Compound & Symmetry & System & Theory & Remark & Result \\
\hline
wurtzite gallium(III) nitride & P6$_{3}$mc & Sb$_\text{N}$ center, charge +2, spin 1, about C1 symmetry, nucleus: N with 4 Ga at 1.91 to 1.98 Å, 3.17 Å from the atom with the most spin & PBEsol on HSE06 geometries & the ground state is unsure & ¹⁴N isotropic hyperfine coupling constant 4.68 MHz; ¹⁴N dipolar HFCC A$_{dip}$ (A∥ = A$_{iso}$ + 2A_dip) 2.34 MHz; e²Qq/h (¹⁴N) 0.69 MHz; Voronoi spin population of the atom 0.093 electrons \\
hydroxylated m-HfO$_{2}$(001) (7.6 bridging OH nm⁻²) & - & reaction O-Hf(NEtMe)3* + H2O → O-Hf(NEtMe)2(OH)* + HNEtMe (co-reactant's ligand exchange; following O-H* + Hf(NEtMe)4 → O-Hf(NEtMe)3* + HNEtMe; the grafted Hf is bonded to two O and one OH of the surface), 1.06 nm² slab cell & RPBE//r²SCAN+rVV10 & r2SCAN+rVV10 missed its lab check on barriers; a higher saddle may lie on the way; the barrier may be largely the molecule's release from another site & activation barrier relative to the adsorbed state 1.32 eV; energy of the transition state above the separated reactants 1.06 eV; reverse barrier from the adsorbed products 0.98 eV \\
CCHCHCHC adsorbed on Al-terminated Al3Ti(110) & - & - & optB88-vdW//rev-vdW-DF2 & the same calculation in rev-vdW-DF2 missed its lab check & energy of formation from CH$_{4}$(g) and H$_{2}$(g) 6.14 eV \\
a-InGaZnO (In:Ga:Zn = 1:2:1) & - & O atom (bonded to 1 In, 1 Ga and 1 Zn; to 1 In, 1 Ga and 2 Zn without the defect; 2.77 Å from the defect) at interstitial H (charge -1; as H on metal; nearest metals Zn at 1.6 Å, Ga at 1.8 Å, In at 3.1 Å, Ga at 3.2 Å and Ga at 3.2 Å) & r²SCAN & such values missed their lab check; a learned potential made the glass; usually not the lowest form at this charge & ¹⁷O quadrupolar coupling constant C_Q 4.81 MHz; EFG asymmetry parameter η 0.22 \\
aqueous conversion of [Ce(OH)4(H2O)2] (distorted octahedral, singlet) to [Ce(OH)4(H2O)3] (pentagonal bipyramidal, singlet) & - & balanced with H2O(l) & ωB97M-V/SMD//B3LYP-D4 with no outer waters & not checked against measurements & standard Gibbs energy change at 25 °C 19.3 kJ mol⁻¹ \\
CH$_{3}$CHC* dissociation to CH$_{2}$CHC* + H* at the (321) surface of molybdenum & - & - & harmonic transition-state theory on rev-vdW-DF2 & this method missed its lab check on barriers & log10 of the rate constant of the forward reaction in s⁻¹ at 200 °C 11.9; log10 of the rate constant of the forward reaction in s⁻¹ at 300 °C 12.1; log10 of the rate constant of the forward reaction in s⁻¹ at 400 °C 12.2; log₁₀(k_−1/s⁻¹), reverse step, per site with θ = 1 for each reacting adsorbate, T = 300 °C 4.1 \\
bare NiSi(010), in the setting Pnma, whose b is the shortest axis & - & surface Ni atom (bonded to 4 Si, and to Ge of the adsorbate; 0.1 Å above the adsorbate-free surface's top heavy atom) beside reacted GeCl4 (split into Cl3Ge (on Ni and Si) and Cl (on Si)), coverage 0.89 per nm² & PBEsol ΔSCF on r²SCAN+rVV10 geometries & its lab check passed, but had no case like this; the thin slab distorts; the surface is metastable, as it has a lower form; its calibration, in a metal, may not carry over; other products may be lower & BE(Ni 2p3/2) relative to the Fermi edge with single-line experimental calibration 853.33 eV \\
a-InGaZnO (In:Ga:Zn = 2:1:1) & - & O atom (bonded to 1 In and 2 Ga; 2.80 Å from the defect) at an O vacancy holding one H (charge -1; as H on metal; the missing O was bonded to 1 Ga and 2 Zn; nearest metals Zn at 1.6 Å, Ga at 1.6 Å, Zn at 2.2 Å, Zn at 2.6 Å and In at 3.3 Å) & r²SCAN & such values missed their lab check; a learned potential made the glass; the structure isn't a minimum in HSE06; it may ionize in a larger cell; metals trap two of the electrons, and in HSE06 such forms are almost never as stable as charge +1 & ¹⁷O quadrupolar coupling constant C_Q 5.28 MHz; EFG asymmetry parameter η 0.18 \\
SnO$_{2}$:Pb (P42/mnm, 6.25% of the Sn sublattice, [Pb] = 1.7×10²¹ cm⁻³) & - & neutral dopants arranged periodically, fixed undoped r2SCAN cell, without spin-orbit interaction & r²SCAN & the same calculation in HSE06 missed its lab check & calculated doping-induced band gap change between the host-like band edges -0.160 eV \\
LaSi2 & I41/amd & La on Si's site paired with interstitial Si, lowest such form found & PBEsol + dilute-defect thermodynamics & not checked against measurements & effective formation energy at 300 °C in the stoichiometric crystal 6.99 eV; effective formation energy at 300 °C with 0.2 at.% excess La 4.93 eV; effective formation energy at 300 °C with 0.2 at.% excess Si 7.76 eV \\
low-density amorphous InGaZnO$_{4}$ (5.24 g/cm³) & - & O atom (neighbours Zn at 1.92 Å (which has 4 O), Ga at 1.92 Å (4 O), Ga at 1.94 Å (4 O), Zn at 2.40 Å (4 O); 2.75 Å from the defect) at an O vacancy holding one H (charge +1; as H on metal; the missing O was bonded to 2 In and 2 Zn; nearest metals In at 2.0 Å, Zn at 2.2 Å, In at 2.2 Å, Zn at 2.3 Å and Ga at 3.4 Å) & LAK on r²SCAN geometries & such values missed their lab check; a learned potential made the glass & ¹⁷O quadrupolar coupling constant C_Q 3.52 MHz; EFG asymmetry parameter η 0.14 \\
elemental silicon-I & - & nearest-neighbor Li$_\text{i}$–O$_\text{i}$ pair, q = +1 & r²SCAN & such values missed their lab check; one k-point can split like atoms by about 0.3 eV; the frozen core may make Si's shifts 10 to 20% too large & initial-state shift in Si 2p core-electron binding energy (ΔCEBE) from its perfect-crystal value, for a single atom 1.9 Å from the defect center 0.85 eV; initial-state shift in Si 2p core-electron binding energy (ΔCEBE) from its perfect-crystal value, for a single atom 2.1 Å from the defect center 0.77 eV; initial-state shift in Si 2p core-electron binding energy (ΔCEBE) from its perfect-crystal value, for a single atom 2.6 Å from the defect center 0.30 eV; mean initial-state Si 2p binding energy shift of 2 atoms at 2.8 Å from the defect centre, relative to the pristine crystal 0.24 eV; mean initial-state Si 2p binding energy shift of 2 atoms at 3.1 Å from the defect centre, relative to the pristine crystal 0.55 eV; mean initial-state Si 2p binding energy shift of 2 atoms at 3.2 Å from the defect centre, relative to the pristine crystal 0.50 eV \\